DFT results

HSE06 hybrid DFT gives LiCa3OsO6 in R-3c, No. 167 a calculated bandgap energy of 2.71 eV.
HSE06 hybrid DFT gives sulfuryl fluoride (SO2F2) in P4_12_12, No. 92 a calculated bandgap energy of 8.37 eV.
HSE06 hybrid DFT predicts that magnesium zirconate (MgZrO3) in R-3, No. 148 has a calculated bandgap energy of 6.21 eV.
DD-r²SCANH gives KLi2BO3 in Pnma a calculated bandgap energy of 8.62 eV.
HSE06 hybrid DFT gives Bi2CdO2Se2 in P4_2/nmc, No. 137 a calculated bandgap energy of 1.82 eV.
r²SCANh gives Ni3O(OH)4 in Pnma a calculated bandgap energy of 2.49 eV.
HSE06 hybrid DFT gives Au4SnO4 in P4_2/n, No. 86 a calculated bandgap energy of 0.88 eV.
HSE06 hybrid DFT gives LiGaMo2O8 in P-1, No. 2 a calculated bandgap energy of 5.03 eV.